Simulation summary

cubic TiAl₃, -2% strain applied along the [110] axis
functional: PBEsol+DMFT
largest lasting moment of a d shell in the paramagnet: 0.167 μB
largest instantaneous moment of a d shell: 1.656 μB
mass enhancement of the quasiparticles: 1.131

hexagonal HfNi₆Ge₆ (P6/mmm), -1.5% biaxial strain parallel to (0001)
functional: HSE
density of states within about 0.4 eV of the Fermi level: 0.393 states/eV per atom
energy relative to the unstrained cell: 6.135 meV/atom
mean in-plane stress, positive in tension: -4.994 GPa

orthorhombic Ir₅Au (Cmmm), +2% (100) biaxial strain, out-of-plane dimension fixed
functional: GGA-PBEsol
density of states within about 0.2 eV of the Fermi level: 1.353 states/eV per atom
energy relative to the unstrained cell: 25.56 meV/atom
mean in-plane stress, positive in tension: 13.36 GPa

Ni3AgSn2Sb (Cm), +3% biaxial strain in the (100) plane
functional: r2SCAN+rVV10
density of states within about 0.2 eV of the Fermi level: 0.425 states/eV per atom
energy relative to the unstrained cell: 14.25 meV/atom
mean in-plane stress, positive in tension: 4.246 GPa

rhombohedral ordered Na₀.₅Li₀.₅PbCl₃ (R3), lattice fixed to that of NaLiSn₂Cl₆
functional: GGA-PBEsol
hole mass (harmonic mean over directions): 2.110 m_e
shear modulus (Hill average): 7.97 GPa
Young's modulus (Hill average): 21.25 GPa
elastic constant C11: 33.85 GPa
elastic constant C12: 20.67 GPa

scheelite-type BaWO₄, applied [001]–[110] shear of +2.25%
functional: HSE
theoretical band gap: 6.34 eV

tetragonal MgPb₄S₃Se₂ (I4/mmm)
functional: rev-vdW-DF2
theoretical band gap: 0.90 eV

orthorhombic Cl (Cmce), pressure: 1.5 GPa
functional: PET-OMat-S+D3(BJ) (machine-learned potential)
lowest optical phonon at the zone centre (negative if imaginary): 49.54 cm⁻¹